HSE06 + SOC run on Sc2TeS2 (space group Immm), n-type carriers finished: absolute Seebeck coefficient S(T = 600 K) at doping level N = 1e+18 cm⁻³ = -592 uV/K, absolute Seebeck coefficient S(T = 600 K) at doping level N = 1e+19 cm⁻³ = -395 uV/K, absolute Seebeck coefficient S(T = 600 K) at doping level N = 1e+20 cm⁻³ = -211 uV/K, absolute Seebeck coefficient S(T = 600 K) at doping level N = 1e+21 cm⁻³ = -86 uV/K
r²SCAN + SOC run on MgNa2Si5O12 (space group P2/c), holes in the valence band (remark: The holes are so heavy that they may hop rather than move in bands, which the calculation assumes) finished: absolute Seebeck coefficient S(T = 600 K) at doping level N = 1e+18 cm⁻³ = 831 uV/K, absolute Seebeck coefficient S(T = 600 K) at doping level N = 1e+19 cm⁻³ = 633 uV/K, absolute Seebeck coefficient S(T = 600 K) at doping level N = 1e+20 cm⁻³ = 435 uV/K, absolute Seebeck coefficient S(T = 600 K) at doping level N = 1e+21 cm⁻³ = 238 uV/K
r²SCAN + SOC run on CdCN3H6Br3 (space group C2/c), holes in the valence band finished: absolute Seebeck coefficient S(T = 600 K) at doping level N = 1e+18 cm⁻³ = 752 uV/K, absolute Seebeck coefficient S(T = 600 K) at doping level N = 1e+19 cm⁻³ = 554 uV/K, absolute Seebeck coefficient S(T = 600 K) at doping level N = 1e+20 cm⁻³ = 354 uV/K, absolute Seebeck coefficient S(T = 600 K) at doping level N = 1e+21 cm⁻³ = 150 uV/K
HSE06 + SOC run on CdAg2SiSe2S2 (space group C2), n-type carriers finished: absolute Seebeck coefficient S(T = 600 K) at doping level N = 1e+18 cm⁻³ = -371 uV/K, absolute Seebeck coefficient S(T = 600 K) at doping level N = 1e+19 cm⁻³ = -185 uV/K, absolute Seebeck coefficient S(T = 600 K) at doping level N = 1e+20 cm⁻³ = -59 uV/K
HSE06 + SOC run on AlAgCaF6 (space group P-31c), holes in the valence band (remark: The holes are so heavy that they may hop rather than move in bands, which the calculation assumes) finished: absolute Seebeck coefficient S(T = 600 K) at doping level N = 1e+18 cm⁻³ = 852 uV/K, absolute Seebeck coefficient S(T = 600 K) at doping level N = 1e+19 cm⁻³ = 653 uV/K, absolute Seebeck coefficient S(T = 600 K) at doping level N = 1e+20 cm⁻³ = 455 uV/K, absolute Seebeck coefficient S(T = 600 K) at doping level N = 1e+21 cm⁻³ = 255 uV/K
r²SCAN + SOC run on In2TeS4 (space group I4/m), electrons finished: absolute Seebeck coefficient S(T = 600 K) at doping level N = 1e+18 cm⁻³ = -558 uV/K, absolute Seebeck coefficient S(T = 600 K) at doping level N = 1e+19 cm⁻³ = -361 uV/K, absolute Seebeck coefficient S(T = 600 K) at doping level N = 1e+20 cm⁻³ = -176 uV/K, absolute Seebeck coefficient S(T = 600 K) at doping level N = 1e+21 cm⁻³ = -57 uV/K
r²SCAN + SOC run on ZnCa2PN (space group P2_1/m), holes in the valence band finished: absolute Seebeck coefficient S(T = 600 K) at doping level N = 1e+18 cm⁻³ = 539 uV/K, absolute Seebeck coefficient S(T = 600 K) at doping level N = 1e+19 cm⁻³ = 343 uV/K, absolute Seebeck coefficient S(T = 600 K) at doping level N = 1e+20 cm⁻³ = 166 uV/K, absolute Seebeck coefficient S(T = 600 K) at doping level N = 1e+21 cm⁻³ = 42 uV/K
r²SCAN + SOC run on TiHfO4 (space group P2_12_12), n-type carriers (remark: The electrons are so heavy that they may hop rather than move in bands, which the calculation assumes) finished: absolute Seebeck coefficient S(T = 600 K) at doping level N = 1e+18 cm⁻³ = -827 uV/K, absolute Seebeck coefficient S(T = 600 K) at doping level N = 1e+19 cm⁻³ = -629 uV/K, absolute Seebeck coefficient S(T = 600 K) at doping level N = 1e+20 cm⁻³ = -431 uV/K, absolute Seebeck coefficient S(T = 600 K) at doping level N = 1e+21 cm⁻³ = -238 uV/K
r²SCAN + SOC run on BaSr3O4 (space group Cmmm), electrons finished: absolute Seebeck coefficient S(T = 600 K) at doping level N = 1e+18 cm⁻³ = -593 uV/K, absolute Seebeck coefficient S(T = 600 K) at doping level N = 1e+19 cm⁻³ = -397 uV/K, absolute Seebeck coefficient S(T = 600 K) at doping level N = 1e+20 cm⁻³ = -212 uV/K, absolute Seebeck coefficient S(T = 600 K) at doping level N = 1e+21 cm⁻³ = -72 uV/K
r²SCAN + SOC run on TiAg4Se4 (space group I-42m), holes in the valence band (remark: The undoped crystal's own electrons and holes change the coefficient by 10 μV/K or more up to 10¹⁸ per cm³ at 900 K, and the second set's often at heavier doping and lower temperature too. Those values hang on the gap, and on giving electrons and holes the same relaxation time. r2SCAN usually makes a gap too narrow. HSE06 gives these bands a gap of 1.92 eV) finished: absolute Seebeck coefficient S(T = 600 K) at doping level N = 1e+18 cm⁻³ = 687 uV/K, absolute Seebeck coefficient S(T = 600 K) at doping level N = 1e+19 cm⁻³ = 489 uV/K, absolute Seebeck coefficient S(T = 600 K) at doping level N = 1e+20 cm⁻³ = 293 uV/K, absolute Seebeck coefficient S(T = 600 K) at doping level N = 1e+21 cm⁻³ = 125 uV/K
r²SCAN + SOC run on orthorhombic KSCN, n-type carriers finished: absolute Seebeck coefficient S(T = 600 K) at doping level N = 1e+18 cm⁻³ = -680 uV/K, absolute Seebeck coefficient S(T = 600 K) at doping level N = 1e+19 cm⁻³ = -482 uV/K, absolute Seebeck coefficient S(T = 600 K) at doping level N = 1e+20 cm⁻³ = -287 uV/K, absolute Seebeck coefficient S(T = 600 K) at doping level N = 1e+21 cm⁻³ = -114 uV/K
HSE06 + SOC run on BeBaSiO4 (space group Cm), holes in the valence band finished: absolute Seebeck coefficient S(T = 600 K) at doping level N = 1e+18 cm⁻³ = 761 uV/K, absolute Seebeck coefficient S(T = 600 K) at doping level N = 1e+19 cm⁻³ = 563 uV/K, absolute Seebeck coefficient S(T = 600 K) at doping level N = 1e+20 cm⁻³ = 366 uV/K, absolute Seebeck coefficient S(T = 600 K) at doping level N = 1e+21 cm⁻³ = 175 uV/K